Computed values

With rev-vdW-DF2, we obtain for the band of the O-H stretch of OH bonded to two Zn (mixed with the O-H stretch of OH bonded to Ga and In; one mode per cell) at the reacting site after the step O-H* + O-SiH3* → (O)2SiH2* + H2 (earlier: SiH3(NiPr2) binds at O-H and loses NiPr2 as HNiPr2) on amorphous InGaZnO4 with 6.9 OH per nm² (1.2 nm² cell) (remark: such values missed their lab check in r2SCAN+rVV10; one small patch, and a learned potential made the glass; the product may have lower forms) a harmonic wavenumber of 3638 cm^-1.